Calculated properties

With HSE06+D3, we obtain for rhombohedral Al₂MgSe₄ (space group R-3m) a CBM effective mass of 0.20 m_0.
Calculations on tetragonal AlCd₂AgTe₄ (space group I-42m) with GGA-PBEsol yield a CBM effective mass of 0.08 m_0.
With vdW-DF2, we obtain for Mg4SnSe5 (space group Imm2) a CBM effective mass of 0.78 m_0.
Calculations on monoclinic SrPO₃F (space group P2₁/c) with r²SCAN yield a CBM effective mass of 0.49 m_0.